DFT results

compound, space group, system, theory, shortest C–O distance among the neighbors of C and of its initial site [angstrom], radial force constant for the shortest C–O contact (counting O atoms neighbouring C or its unrelaxed site) [eV/Å²], carbon–gallium separation (2 closest Ga atoms neighbouring C or its initial position) [angstrom], C–Ga stretching force constant for the 2 nearest Ga atoms among the neighbors of C and of its initial site [eV/Å²], d(C–Ga) for the 3rd closest Ga neighboring C or its starting site [angstrom], C–Ga stretching force constant for the 3rd nearest Ga among the neighbors of C and of its initial site [eV/Å²]
β-Ga2O3, "C2/m, monoclinic", "C on the O site, 3-fold O site (2 tetrahedral Ga neighbors), q = 0, off-site C configuration", DFT-r2SCAN, 1.62, 4.3, 1.94, 12.9, 1.98, 11.3